Simulation summary

Within RPBE ΔSCF on r2SCAN+rVV10 geometries, a surface Ir atom (bonded to 9 Ir, and to Cl of the adsorbate; 1.2 Å below the adsorbate-free surface's top heavy atom) beside intact adsorbed GeCl4 on Ir(111) with a quarter monolayer of O adsorbed at fcc hollows in a (2×2) pattern (0.98 nm⁻² coverage) (remark: its lab check passed, but had no case like this; at best metastable, as a reacted form is lower) is found to have an Ir 4f7/2 core-level binding energy relative to E_F (calibrated against one experimental peak) of 60.48 eV and a binding energy offset of the iridium 4f7/2 photoemission peak from the substrate's own peak of -0.33 eV.